HfTiO4 (P21) by hybrid DFT (HSE06) → calculated widest gap near the Fermi level 4.026 eV, calculated gap between filled and empty levels 4.026 eV [expt.: HfTiO4 (orthorhombic, Pbcn): optical gap = 3.42 eV (nanostructure, nanocrystalline sputtered film, allowed indirect transition, optical transmission)]
alpha-GeS, two-dimensional (2D) nanosheet, layer number N = 1 by rev-vdW-DF2 → mean distance to the nearest neighbour 2.417 Å, height between the outermost atoms 2.600 Å, lattice constant a 3.661 Å, lattice constant b 4.352 Å